Simulation summary

Compound & Symmetry & Functional & Remark & Result \\
\hline
Na$_{3}$Tm$_{2}$SbTe$_{6}$ & C2/m & HSE06 & 4f levels left out & theoretical direct band gap 2.43 eV; theoretical E$_{g}$ (with SOC) 2.19 eV; theoretical minimum vertical band gap in the presence of SOC 2.26 eV \\
K$_{3}$ScPu$_{2}$S$_{6}$ & C2/m & HSE06 & - & theoretical direct band gap 2.52 eV \\
Fr$_{2}$AgScBr$_{6}$ & Fm-3m & HSE06 & - & theoretical direct band gap 4.31 eV; theoretical E$_{g}$ (with SOC) 3.98 eV; theoretical minimum vertical band gap in the presence of SOC 4.17 eV \\
InAt & Cmcm & HSE06 & - & theoretical direct band gap 1.09 eV; theoretical E$_{g}$ (with SOC) 0.67 eV; theoretical minimum vertical band gap in the presence of SOC 0.68 eV \\
Ca$_{5}$Cr$_{3}$O$_{12}$Cl & P6$_{3}$ & r2SCAN+U & - & theoretical direct band gap 0.62 eV \\
SrAl2Cl8 & P2/c & HSE06 & - & theoretical direct band gap 6.75 eV; theoretical E$_{g}$ (with SOC) 6.75 eV \\
Rb2Pd3HfS6 & Fmmm & r2SCAN & - & theoretical direct band gap 1.50 eV; theoretical E$_{g}$ (with SOC) 1.41 eV \\
PbDyAgCl$_{6}$ & P-31c & HSE06 & 4f levels left out & theoretical direct band gap 4.52 eV \\
K$_{2}$U$_{3}$N$_{6}$ & C2/m & HSE06 & - & theoretical direct band gap 2.68 eV \\
TlPbCoCl5 & C2/c & HSE06 & - & theoretical direct band gap 4.13 eV; theoretical E$_{g}$ (with SOC) 3.96 eV \\
AlSiPo & R-3m & HSE06 & - & theoretical direct band gap 1.39 eV; theoretical E$_{g}$ (with SOC) 1.00 eV; theoretical minimum vertical band gap in the presence of SOC 1.06 eV \\
NH$_{4}$Br phase IV & - & HSE06 & - & theoretical direct band gap 5.58 eV; theoretical E$_{g}$ (with SOC) 5.41 eV \\
KCd$_{2}$GaO$_{4}$ & I-42m & HSE06 & - & theoretical direct band gap 2.40 eV; theoretical E$_{g}$ (with SOC) 2.38 eV \\
FeP4O12 & C2/c & HSE06 & - & theoretical direct band gap 0.34 eV \\
FrRbO$_{2}$ & C2/c & r2SCAN+rVV10 & - & theoretical direct band gap 1.93 eV; theoretical E$_{g}$ (with SOC) 1.92 eV; theoretical minimum vertical band gap in the presence of SOC 1.92 eV \\
CaSc$_{2}$Te$_{4}$ & Cmcm & HSE06 & - & theoretical direct band gap 1.17 eV; theoretical E$_{g}$ (with SOC) 0.40 eV; theoretical minimum vertical band gap in the presence of SOC 0.94 eV \\